Simulation summary

[r²SCAN-L] Ba2AuSb [P4/mmm, #123] (remark: doubtful: it includes the strain energy of another functional's geometry): E_f = -1.01 eV/atom
[GGA-PBEsol] Zr5TaSb2 [C2/c, #15], neutral antisite Ta on the Zr sublattice (6-fold site), 32-atom supercell, referenced to the pure elements: E_form = 0.91 eV
[r²SCAN+SOC] RhCu2Al3 [P4/mmm], (101) surface, 11.4 Å film: mean density of states in a window of roughly ±0.2 eV centred on EF = 0.296 states/eV per atom
[r²SCAN] Ti2Co8CuNi [P-4m2, #115] (remark: doubtful): average volume per atom = 11.9 Å³ per atom